{"formula": "monoclinic Mg₂Be₄SeTe₅", "sg": "Cm", "case": "2 GPa", "xc": "HSE06", "theoretical smallest direct gap [eV]": 2.927}
{"formula": "T′-lanthanum cuprate", "sg": "I4/mmm", "xc": "r2SCAN", "lattice constant a [Å]": 3.992, "lattice constant c [Å]": 12.60, "density [g/cm³]": 6.705, "mean distance to the nearest neighbour [Å]": 2.210, "shortest distance from O to its first shell of neighbours [Å]": 1.996, "longest distance from O to its first shell of neighbours [Å]": 2.371, "observed": "a = 3.814, c = 13.15 Å (tetragonal, tetragonal approximation of orthorhombic structure); La2CuO4 (Cmce): density 7.03 g/cm³ (single crystal, annealed in N2)"}